Calculated properties

Within DFT (PBEsol), the Ag1 Ti4 Zn1 (110) surface [P4/mmm] (6.2 Å film) is found to have a D(E) averaged from about 0.2 eV below to about 0.2 eV above EF of 1.671 states/eV per atom.
Within DFT (PBEsol), half-Heusler YbPdBi is found to have a D(E) averaged from about 0.4 eV below to about 0.4 eV above EF of 5.599 states/eV per atom.
N_{O} (6-fold site) in hexagonal Y2O3 [P-3m1] (1 in 18) was studied in HISS (remark: doubtful), where its calculated largest Eg near the Fermi energy equals 3.075 eV. Experiment gives undoped Y2O3 (Ia-3) a band gap of 5.6 eV (approximate).
Within hybrid DFT (HSE06), the (11-20) surface of Zr3N2 [R3m] (8.0 Å film) (remark: doubtful: it includes the strain energy of another functional's geometry) is found to have a surface energy per unit area of 2.20 J/m^2.
Within DFT (PBEsol), the Rh1 Sb1 Y1 (110) surface [F-43m] (9.1 Å film) is found to have a work function Φ of 3.55 eV.
the Br4 Cl2 Re1 Tl2 (110) surface [C2/m] (5.7 Å film) was studied in PBEsol+SOC (remark: not the ground state), where its conduction band minimum below the vacuum level equals 4.99 eV.
La_{Ca} in Ca1 Cu1 Pd1 Zn1 [R3m] (1 in 8) was studied in r2SCAN+SOC (remark: doubtful: it includes the strain energy of another functional's geometry), where its substitutional energy equals -0.41 eV.
A thin (100)-oriented layer of Rh1 Ru5 (about 12 Å thick ({10-11} on the underlying hexagonal axes), with Ni for the outermost Ru) was studied in hybrid DFT (HSE06), where its work function Φ equals 4.89 eV.